First-principles data

ordered Hf0.5Ti0.5Ag2 (#123) was studied in r2SCAN, where its electron occupation of the 5d subshell per hafnium atom equals 3.2, its barycentre of the filled part of the Hf 5d band referenced to the Fermi energy equals -2.54 eV, its electron occupation of the 3d subshell per titanium atom equals 2.9, its barycentre of the filled part of the Ti 3d band referenced to the Fermi energy equals -1.63 eV, its electron occupation of the 4d subshell per silver atom equals 9.7 and its barycentre of the filled part of the Ag 4d band referenced to the Fermi energy equals -5.62 eV.

CuIr3La2Ge4 (#115) was studied in r2SCAN, where its electron occupation of the 3d subshell per copper atom equals 9.7, its barycentre of the filled part of the Cu 3d band referenced to the Fermi energy equals -3.34 eV, its electron occupation of the 4s subshell per germanium atom equals 1.4, its barycentre of the filled part of the Ge 4s band referenced to the Fermi energy equals -9.19 eV, its electron occupation of the 4p subshell per germanium atom equals 2.8 and its barycentre of the filled part of the Ge 4p band referenced to the Fermi energy equals -3.64 eV.

LaBaLiTeO6 (#216) was studied in r2SCAN, where its electron occupation of the 5p subshell per barium atom equals 5.9, its mean energy of the filled barium 5p states measured from the valence band edge equals -9.80 eV, its electron occupation of the 5d subshell per lanthanum atom equals 1.1, its mean energy of the filled lanthanum 5d states measured from the valence band edge equals -2.30 eV, its electron occupation of the 4f subshell per lanthanum atom equals 0.2 and its mean energy of the filled lanthanum 4f states measured from the valence band edge equals -1.43 eV.

Ca3AuAl3Sn2 (P-62m) was studied in r2SCAN, where its electron occupation of the 5p subshell per tin atom equals 3.6 and its barycentre of the filled part of the Sn 5p band referenced to the Fermi energy equals -2.35 eV.